r2SCAN predicts that VO(SeO3) in P21/c has a crystal density of 4.16 g/cm3, a ΔE vs. competing phases of 30 meV per atom and an atomization energy per atom of 4.79 eV atom⁻¹.
r2SCAN+rVV10 gives tetragonal Li2BeI4 in I-4 a crystal density of 3.97 g/cm3, a ΔE vs. competing phases of 14 meV per atom and an atomization energy per atom of 2.89 eV atom⁻¹.
r2SCAN gives orthorhombic lanthanum titanium trioxide in Pnma a crystal density of 6.27 g/cm3, a ΔE vs. competing phases of -18 meV per atom, an atomization energy per atom of 6.95 eV atom⁻¹ and a N(EF) of 0.09 per eV per atom.
r2SCAN predicts that tetragonal YFe2Ge2 in I4/mmm has a crystal density of 6.88 g/cm3, a ΔE vs. competing phases of -27 meV per atom, an atomization energy per atom of 4.72 eV atom⁻¹ and a N(EF) of 0.32 per eV per atom.
r2SCAN gives Ag2BeSnTe4 in I-42m a crystal density of 5.84 g/cm3, a ΔE vs. competing phases of 33 meV per atom and an atomization energy per atom of 2.94 eV atom⁻¹.
r2SCAN gives monoclinic chromium tetraphosphide in C2/c a crystal density of 3.76 g/cm3 and an atomization energy per atom of 3.72 eV atom⁻¹.
r2SCAN predicts that YAlCO in P63mc has a crystal density of 4.46 g/cm3, a ΔE vs. competing phases of 23 meV per atom and an atomization energy per atom of 6.38 eV atom⁻¹.
r2SCAN predicts that orthorhombic Lu2Ni2Al in Immm has a crystal density of 9.39 g/cm3, a ΔE vs. competing phases of -14 meV per atom, an atomization energy per atom of 4.89 eV atom⁻¹ and a N(EF) of 0.53 per eV per atom.
r2SCAN predicts that filled skutterudite Co4SnSb12 has a crystal density of 7.90 g/cm3, a ΔE vs. competing phases of 86 meV per atom, an atomization energy per atom of 3.15 eV atom⁻¹ and a N(EF) of 0.36 per eV per atom.
r2SCAN+rVV10 gives tetragonal LiBi in P4/mmm a crystal density of 7.60 g/cm3, a ΔE vs. competing phases of 12 meV per atom, an atomization energy per atom of 2.49 eV atom⁻¹ and a N(EF) of 0.31 per eV per atom. Experiment gives LiBi (P4/mmm) a density of 7.43 g/cm³ (tetragonal, X-ray).
r2SCAN predicts that tetragonal rubidium hexabromotellurate in I4/m has a crystal density of 4.01 g/cm3, a ΔE vs. competing phases of -73 meV per atom and an atomization energy per atom of 2.49 eV atom⁻¹.
rev-vdW-DF2 gives monoclinic Pb6S5 in C2/m a crystal density of 7.66 g/cm3, a ΔE vs. competing phases of 91 meV per atom and a N(EF) of 0.07 per eV per atom.
r2SCAN predicts that VFe3Si2 in P-3m1 has a crystal density of 7.07 g/cm3, a ΔE vs. competing phases of 18 meV per atom, an atomization energy per atom of 4.99 eV atom⁻¹ and a N(EF) of 0.25 per eV per atom.
r2SCAN gives RbB6 in Pm-3m a crystal density of 3.22 g/cm3, a ΔE vs. competing phases of -9 meV per atom, an atomization energy per atom of 5.42 eV atom⁻¹ and a N(EF) of 0.19 per eV per atom.
r2SCAN gives tetragonal Fe5NiB2 in I4/mcm a crystal density of 7.50 g/cm3, a ΔE vs. competing phases of 108 meV per atom, an atomization energy per atom of 5.15 eV atom⁻¹ and a N(EF) of 0.57 per eV per atom.
r2SCAN predicts that Pt2ThO6 in P-31m (no spin) has a crystal density of 10.05 g/cm3 and an atomization energy per atom of 5.58 eV atom⁻¹.
r2SCAN gives Ca2PbSnTe4 in P4/mmm a crystal density of 5.73 g/cm3, a ΔE vs. competing phases of 9 meV per atom and an atomization energy per atom of 3.56 eV atom⁻¹.
r2SCAN+rVV10 predicts that rhombohedral chromium(III) fluoride in R-3c has a crystal density of 4.01 g/cm3 and an atomization energy per atom of 4.73 eV atom⁻¹. As measured, it has a density of 3.8 g/cm³ (rhombohedral) and a cohesive energy of 4.35 eV per atom (heats of formation).
r2SCAN predicts that Fe3Pd4 in I4/mmm has a crystal density of 10.14 g/cm3, a ΔE vs. competing phases of 7 meV per atom, an atomization energy per atom of 4.48 eV atom⁻¹ and a N(EF) of 0.61 per eV per atom.
r2SCAN gives cubic copper(I) tetracyanoborate in P-43m a crystal density of 1.90 g/cm3, a ΔE vs. competing phases of 492 meV per atom and an atomization energy per atom of 5.76 eV atom⁻¹. In the lab, it shows a density of 1.849 g/cm³ (from X-ray cell).
r2SCAN predicts that CsBaI3 in Pnma has a crystal density of 4.26 g/cm3, a ΔE vs. competing phases of 11 meV per atom and an atomization energy per atom of 3.27 eV atom⁻¹. Measurements on CsBaI3 (phase not stated) find a density of 4.8 g/cm³ (single crystal, Eu-doped).
r2SCAN predicts that rhombohedral ordered Hg0.5Zn0.5O in R-3m has a crystal density of 9.20 g/cm3, a ΔE vs. competing phases of 58 meV per atom and an atomization energy per atom of 2.87 eV atom⁻¹.
r2SCAN gives As4Se4 in P21/c a crystal density of 4.36 g/cm3, a ΔE vs. competing phases of -3 meV per atom and an atomization energy per atom of 2.82 eV atom⁻¹. Experimentally, it has a density of 4.811 g/cm³ (monoclinic).
r2SCAN+rVV10 gives monoclinic Pb2SiSe4 in P21/c a crystal density of 6.34 g/cm3, a ΔE vs. competing phases of -16 meV per atom and an atomization energy per atom of 3.73 eV atom⁻¹.